According to r2SCAN+rVV10, Na2BiAsS4 [P1] has a magnetic moment per atom of 0.0 μB per atom.
At the r2SCAN level, a (10-13)-oriented hexagonal ZrNbN2 surface [P6_3/mmc, #194] shows a vacuum work function of 3.0 eV.
According to r2SCAN+rVV10, BiAl2S4 [P4/nnc] has a bulk elastic modulus of 29 GPa.
At the r2SCAN level, a (001)-oriented orthorhombic YWN3 surface [Pna2_1, #33] (remark: may be polar) shows a surface energy of 1.8 J/m^2.
At the LDA level, orthorhombic AuPo2Te3 [Cmcm, #63] shows a magnetic moment per atom of 0.0 μB per atom.
At the rev-vdW-DF2 level, hexagonal LiHfS2 [P6_3/mmc, #194] shows a calculated band gap of 0.0 eV.
At the r2SCAN level, the (311) surface of Sc2Rh6B [Fm-3m] shows a vacuum work function of 4.2 eV.
At the r2SCAN+rVV10 level, trigonal InSn4Sb7 [P-3m1, #164] shows a ⟨ε_2^inter⟩ (λ = 800–2500 nm) of 115.0, a ⟨σ_abs⟩/V over the 700–1350 nm band for a small sphere in H₂O of 1.5 μm² per μm³ and a ⟨σ_abs⟩/V over the 400–700 nm band for a small sphere in H₂O of 6.1 μm² per μm³.
According to r2SCAN+rVV10, from the optical spectrum, rhombohedral Y4BiPdTe3 [R3m, #160] has a Drude plasma frequency of 4.23 eV.
At the perturbation theory (r2SCAN) level, monoclinic Ba2LaAg5Se6 [C2/m, #12] shows an optical dielectric constant (AMSET input) of 7.2.
At the r2SCAN+rVV10 level, Hg2GaTe3Br [P21] shows a mass density of 6.68 g cm⁻³ and a cohesive energy per atom of 2.27 eV/atom.
According to Meep, on r2SCAN with the gap of HSE06, rhombohedral Dy2Ge6Se9 [R-3m, #166] has a wire-grid PER at 365 nm of 34.4 dB and an optical transmission through the wire-grid polarizer (WGP) at 365 nm of 67 %.
According to AMSET without the carriers' screening of phonons (r2SCAN's bands fitted to HSE06's, with spin-orbit coupling), YPS [Pnma] has a hole mobility at 900 K (AMSET) of 4 cm² V⁻¹ s⁻¹, a maximum p-type power factor at 900 K from AMSET of 8.6 μW/(cm K²), a p-type Seebeck coefficient S (10¹⁹ cm⁻³, 900 K, AMSET) of 418 μV K⁻¹, a dimensionless figure of merit at 900 K, optimized over hole concentration, for an assumed phonon thermal conductivity of 0.51, a μ_h (AMSET, 900 K, second-best axis) of 4 cm² V⁻¹ s⁻¹ and a 1/τ_POP (holes, pure crystal, 900 K) of 283.3 per ps.
According to r2SCAN+rVV10, orthorhombic InSi2P [Pmn2_1, #31] has an atomic volume of 22 Å3/atom.
At the r2SCAN level, cubic Li6Pr3Bi3Te4O24 [I4_132, #214] shows a rigidity modulus of 57 GPa and a Young modulus of 148 GPa.
At the r2SCAN+rVV10 level, a (010)-oriented triclinic Ag3CdIn4 surface [P1, #1] shows a surface energy of 0.8 J/m^2.